Simulation summary

Formula	Symmetry	System	Functional	Remark	Result
MgCdHgS3	P3m1	Al substituting for Hg (site 2 of 2), 1 in 6	r²SCAN	doubtful: the moment doesn't fit the electron count, so bands are partly filled on this k-mesh	total spin moment per cell 0.556 μB; max. atomic spin moment m_s 0.059 μB
trigonal Sc3ZrSn2N2	P3m1, No. 156	Ti_{Zr}, substitution level 1/4	r²SCAN+SOC	doubtful: it includes the strain energy of another functional's geometry	ΔE_sub 0.37 eV